* the reaction Co(CH2CHCH2)(CO)3* + O* → Co(CH2CHCH)(CO)3* + OH* on Co(0001): r2SCAN+rVV10//rev-vdW-DF2 (remark: the same calculation in rev-vdW-DF2 missed its lab check; its magnetic state may differ from rev-vdW-DF2's) Ea relative to separately adsorbed reactants 0.91 eV
* gaseous HfF4(PMe3), name: tetrafluoro(trimethylphosphine)hafnium: ωB97M-V//ωB97X-D3(BJ) energy of the optimised cation relative to the vertically ionised molecule -1.40 eV
* NiSi [#62], freestanding 1.34 nm (010) film, 8-atomic-layer-thick film: PBEsol on rescaled r2SCAN geometries (remark: this method missed its lab check on elements' work functions) work function Φ 4.83 eV
* FE BaTiO3 (tetragonal, P4mm, (001) orientation) between the Ru-terminated faces of two RuAl(001) electrodes shorted together, 16 cation planes thick, ending in TiO2 below and BaO above, CsCl-type RuAl strained to fit the film, abrupt single-domain model: r2SCAN+rVV10 (remark: not checked against measurements; the electrode is strained by up to 5.9%) excess energy of the P↑ state over the P↓ state 0.15 J m-2
* clean (0001) face of Al2O3 in the alpha phase, surface Al atom (bonded to 3 O, and to C of the adsorbate; 0.5 Å above the adsorbate-free surface's top heavy atom; one of 2 alike) beside reacted GaMe3 (split into CH3Ga (on O) and 2 × CH3 (on Al)), adsorption density 0.73 nm⁻²: PBEsol ΔSCF on r2SCAN+rVV10 geometries (remark: its lab check passed, but had no case like this; its calibration, in a metal, may not carry over; other products may be lower) Al 2p3/2 XPS binding energy referred to the vacuum level of the surface before adsorption and calibrated to a single measured peak 77.55 eV
* intermediate of the gas-phase silylation Ir(acac)(CO)2 + Si2H6 → Ir(SiH3)(CO)2 + SiH3OC(CH3)(CHC(CH3)(O)), singlet, whose only reacting bonds are the old Ir-O and the new Ir-Si; acac: acetylacetonate: r2SCAN-D4//ωB97X-D3(BJ) (remark: not checked against measurements) relative enthalpy at 298 K (vs. separated reactants) -60.2 kJ/mol
* CoF3 [#167]: optB88-vdW//rev-vdW-DF2 (remark: not checked against measurements; open d shells are described poorly without a U) harmonic ΔG of formation from Co(s) + F2(g) at 200 °C and 1 bar F2 -1.612 eV per atom, harmonic ΔG of formation from Co(s) + F2(g) at 300 °C and 1 bar F2 -1.546 eV per atom, harmonic ΔG of formation from Co(s) + F2(g) at 400 °C and 1 bar F2 -1.481 eV per atom
* cubic Sc2O3 [Ia-3], N on O's site next to a vacancy of O, charge +1: r2SCAN (remark: such values missed their lab check, which had only other elements) Sc 2p XPS binding energy shift from the pristine host (initial-state approximation, one atom 1.7 Å away from the defect center) -0.58 eV, average change in scandium 2p binding energy from its perfect-crystal value for 2 atoms 2.8 Å from the defect center (initial-state approximation) -0.19 eV, Sc 2p XPS binding energy shift from the pristine host (initial-state approximation, one atom 2.9 Å away from the defect center) 0.29 eV, Sc 2p XPS binding energy shift from the pristine host (initial-state approximation, one atom 3.0 Å away from the defect center) 0.28 eV, average change in scandium 2p binding energy from its perfect-crystal value for 2 atoms 3.5 Å from the defect center (initial-state approximation) 0.08 eV
* AlMe2Cl adsorbate on pristine GaN(10-10), adsorbed without dissociation, 1.01/nm²: HSE06-D3//r2SCAN+rVV10 (remark: not checked against measurements; counts from the monomer, though the vapour can be largely dimers; at best metastable, as a reacted form is lower in r2SCAN+rVV10) adsorption energy (negative if bound) -3.19 eV
* Nb5Si3B [#193], geometry optimized at the r²SCAN level: LAK + Boltzmann transport with a constant mean free path (remark: the same calculation in r2SCAN missed its lab check; the mean Hall coefficient's sign depends on the scattering that is assumed) 295 K ordinary Hall coeff. (low field, B along a, − for electrons, + for holes) -1.20 ×10⁻¹⁰ m³/C, ordinary Hall coefficient R0 in the low-field limit (T = 295 K, H ∥ c, negative for electrons) 4.40 ×10⁻¹⁰ m³/C, direction-averaged initial slope dρ_H/dB of the ordinary Hall resistivity at 295 K (negative if electron-like) 0.668 ×10⁻¹⁰ m³/C
* adsorbed Al(CH3)ClF on Al/Rh-terminated RhAl(110): optB88-vdW//rev-vdW-DF2 (remark: the same calculation in rev-vdW-DF2 missed its lab check on binding energies; some starts fell apart, so it may be short-lived) harmonic Gibbs free energy of adsorption at 10 Pa and 200 °C -0.56 eV, harmonic Gibbs free energy of adsorption at 10 Pa and 300 °C -0.29 eV, harmonic Gibbs free energy of adsorption at 10 Pa and 400 °C -0.02 eV
* the gas-phase dissociative ionization e⁻ + SnH(CF3) → SnH + CF3⁺ + 2 e⁻: CCSD(T)//ωB97X-D3(BJ) (remark: not checked against measurements) thermochemical threshold Eth(0 K) 11.41 eV
* wurtzite AlN [P63mc], vacancy of Al, charge -1, spin 1, about Cs symmetry, nucleus: N with 3 Al at 1.79 to 1.82 Å, 3.37 Å from the atom with the most spin, mean of 2 alike: DD-PBE0 on HSE06 geometries (remark: the sign means little, as η is near 1) ¹⁴N quadrupole coupling constant e²qQ/h -0.43 MHz
* a-InGaZnO4 (6.9 OH/nm²), adsorbed product of the step O-H* + In(acac)3 → O-In(acac)2* + Hacac, adsorption density 0.86 nm⁻²: r2SCAN on r2SCAN+rVV10 geometries (remark: one small patch, and a learned potential made the glass; the surface is metastable, as it has a lower form; the product may have lower forms) vacuum-level shift upon adsorption (vs. the adsorbate-free surface) -0.24 eV
* bare W(110) substrate, ordered monolayer of the thiol C11H24S (R-SH → RS* + ½ H2, R = undecyl): BEEF-vdW on rev-vdW-DF2 geometries (remark: this kind of calculation missed its lab check) grafting density σ with minimum energy per molecule (σ = 3.54, 4.04 or 4.72) 3.54 molecules/nm²
* Ir(CO)2 adsorbed on Ir(111): r2SCAN+rVV10//rev-vdW-DF2 (remark: the same calculation in rev-vdW-DF2 missed its lab check) ΔEf [Ir(s), CH4(g), H2O(g), H2(g) reference] 3.25 eV
* a free-standing (111) film of 3 cation layers cut from polar orthorhombic (Pca21) ZrO2, polar axis c, with 1 × (F⁻ added on the positive face and O replaced by F on the negative face) per 46 Å² cell: one-shot HSE06 on r2SCAN+rVV10 orbitals and geometries (remark: not checked against measurements; the k-mesh can miss a band edge) bulk-referenced electron affinity (positive polarization face) 2.73 eV, electron affinity χ of the negatively poled surface, referenced to the bulk conduction band minimum 2.41 eV
* gas-phase negative ion formation via e⁻ + MoCl2(CO)2 → MoCl(CO)2⁻ + Cl: B2GP-PLYP-D3(BJ)//ωB97X-D3(BJ) (remark: not checked against measurements) thermochemical threshold Eth(0 K) 1.37 eV
* alpha-quartz SiO2 [#154], C substituting for O (CO), charge +1, spin 1/2, about C1 symmetry, nucleus: O with 2 Si at 1.60 to 1.61 Å, 2.63 Å from the atom with the most spin: r2SCAN on HSE06 geometries (remark: this charge is never the stable one) electric quadrupole interaction constant eQV_zz/h of O-17 -4.18 MHz, spin density integrated over the atom's Voronoi cell 0.022 electrons
* dissociation of adsorbed CH2NH2 into adsorbed CH2NH and H on the Al/Ir-terminated IrAl(110) surface: RPBE//rev-vdW-DF2 intrinsic activation energy of the surface step, from the adsorbed reactant 1.07 eV
* thermal ALD of RuAl on Al-terminated RuAl(100) from RuCp2, then AlCl3, then H2, doses: 10 Pa for 2 s then 100 Pa for 10 s then 100 Pa for 10 s, with 5 s purges: a mean-field microkinetic model on rev-vdW-DF2 (worse than guessing on published processes) (remark: this model missed its lab check; the model has no sink for the precursor's carbon, so any that stays limits growth; no growth of RuAl, with solid C favoured; that may be false, as this functional puts deposition too far uphill) net Al atom uptake per ALD cycle at 400 °C 0.012 atoms/nm², net Ru atom uptake per ALD cycle at 400 °C 0.012 atoms/nm²
* tetragonal Mo5Si3: LAK (remark: not checked against measurements) resistivity–mean free path product for transport along a, constant-λ approximation 15.3 ×10⁻¹⁶ Ω m², ρ₀λ product along c (constant mean free path approximation) 18.5 ×10⁻¹⁶ Ω m², orientation-averaged ρ₀λ figure of merit in the constant-mean-free-path approximation 16.2 ×10⁻¹⁶ Ω m²
* Si(OH)3-OAs(OH)2 + H3PO4 reaction (aqueous, Si-O cleavage, As-doped oxide cluster model), associative pathway, 3 additional explicit waters, etchant concentration 1 mol/L: LC-ωPBE-D3(BJ)/SMD//B3LYP-D4 (remark: this method missed its lab check; the change with temperature is unreliable) lg(k/s⁻¹) per bond from Eyring theory at 80 °C and c(etchant) = 1 mol/L 1.7, lg(k/s⁻¹) per bond from Eyring theory at 160 °C and c(etchant) = 1 mol/L 1.7
* Gd-doped tetragonal (P42/nmc) HfO2 with Gd on 12.5% of cation sites and compensating vacancies on 3.12% of O sites, lattice-matched to the polar phase's (001) plane under -2% biaxial strain, own minimum-energy orientation, cation disorder from a single Hf28Gd4O62 SQS: r2SCAN+rVV10 (remark: not checked against measurements; the tetragonal cell is distorted, and is tetragonal only on average; 4f levels left out) computed energy gap (counting any defect levels) 4.8 eV
* NiAl [Pm-3m], Al vacancy: PBEsol (remark: not checked against measurements; its lowest form is Ni vacancy plus Ni on Al's site) binding energy of the complex (> 0 is attractive) for Ni vacancy and Ni on Al's site 0.07 eV
* gaseous SiH3(OPh), name: (phenoxy)silane: ωB97X-D3(BJ) Hirshfeld atomic charge of Si 0.39 e, Hirshfeld charge q per single-atom H ligand on the central Si -0.08 e, Hirshfeld charge on the phenoxo ligand -0.17 e
* clean ruthenium (0001) surface, reaction TiCl4 → TiCl3* + Cl* at a full inhibitor layer of (dimethylamino)trimethylsilane (bound by SiMe3(NMe2) → SiC5H14N* + ½ H2; 1.9 per nm²), less one molecule per cell,, 1.57 nm² of surface per supercell: optB88-vdW//r2SCAN+rVV10 (remark: not checked against measurements) final-state energy with products adsorbed, relative to reactants at infinite separation -2.80 eV
* reaction AlCpCl* → AlCl* + (Cp)* on Al-terminated θ-CuAl2(001): r2SCAN+rVV10//rev-vdW-DF2 (remark: the same calculation in rev-vdW-DF2 missed its lab check; no saddle was found on the path) energy barrier of the proposed pathway from the adsorbed reactant 0.22 eV
* Mg-substituted wurtzite ZnO (50% cation-site substitution), (0001) monodomain film, in-plane biaxial strain +3%, a single quasi-random Zn24Mg24O48 configuration: r2SCAN+rVV10 (remark: not checked against measurements) e33 2.62 C/m², e31 -0.64 C/m², e15 -0.31 C/m², substrate-clamped piezoelectric coefficient (e31,f) -4.29 C/m²
* gas-phase ion-pair formation e⁻ + GaH(NMe2) → Ga(NMe2)⁺ + H⁻ + e⁻: B2GP-PLYP-D3(BJ)//ωB97X-D3(BJ) (remark: not checked against measurements) thermochemical threshold Eth(0 K) 8.17 eV
* beta-Si3N4 [#176], pair made of interstitial H and P substituting for Si (H_i–P_Si), charge -1, spin 1/2, about C1 symmetry, nucleus: N with 2 Si at 1.74 Å and 1 P at 1.76 Å, 1.76 Å from the atom with the most spin: DD-PBE0 on HSE06 geometries (remark: this charge is never the stable one) isotropic part of the nitrogen-14 hyperfine tensor 0.95 MHz, axial part b of the ¹⁴N hyperfine interaction (A∥ = a_iso + 2b) 2.64 MHz, ¹⁴N quadrupole coupling constant e²qQ/h -2.85 MHz, spin density integrated over the atom's Voronoi cell 0.057 electrons
* mixed Mo/S divacancy in a suspended 2H-MoS2 monolayer: dielectric-dependent range-separated hybrid r2SCAN charge state with the lowest formation energy at midgap EF 0.00 e, q_max (stable charge states) 1 e, lower end of the range of stable charges -2 e